DFT results

With LDA (SIESTA, on a learned potential's structure, single-ζ), we obtain for a Σ3(111) grain boundary in Mo with S in hole 1 a specific GB resistivity γ of 1.017 fΩ m².

With LDA (CP2K, unrelaxed, minimal basis), we obtain for the Σ13(510) boundary of Cu with O segregated to both the spacious and the compact substitutional site a specific GB resistivity γ of 0.9842 fΩ m².

Calculations on a Σ19(331) GB in Cu with r2SCAN (CP2K, on a learned potential's structure) yield a specific GB resistivity γ of 0.201 fΩ m².

Calculations on a (10-12) boundary between two Ru grains with LDA (SIESTA, unrelaxed, basis: double-ζ polarised) yield a specific GB resistivity γ of 0.5236 fΩ m².

Calculations on the second configuration of the Σ = 13 (320) CSL boundary in molybdenum with the compressed lattice site left vacant with LDA (CP2K, on a learned potential's structure) yield a specific GB resistivity γ of 0.7255 fΩ m².